First-principles data

AlSBr in R3m by HSE06+D3 → calculated band gap 3.57 eV
tetragonal Pb4S3Se2Sn in I4/mmm, #139 by B3LYP → calculated band gap 1.05 eV
Cd6Si2NF in Fm-3m by DFT (r2SCAN) → calculated band gap 0.00 eV
rhombohedral Ag3C6LiNa2 in R32, #155 by DFT (r2SCAN) (remark: doubtful: two programs disagree under PBEsol) → calculated band gap 2.23 eV
orthorhombic CdCu2Se3SnTe in Ama2, #40 by BEEF-vdW → calculated band gap 0.00 eV
Pd5Hf in Cmmm by DFT-PBEsol → calculated band gap 0.00 eV
Ca2Cu3Ga in R-3m by hybrid DFT (HSE06) → calculated band gap 0.00 eV
trigonal AlAsIn2N2 in P3m1, #156, +2% (0001) biaxial strain by revTPSS → calculated band gap 0.00 eV